First-principles data

## tetragonal Li7Ag32InF40 (space group P-4), (100) facet
DFT (r2SCAN) results
γ_surf: 0.51 J/m²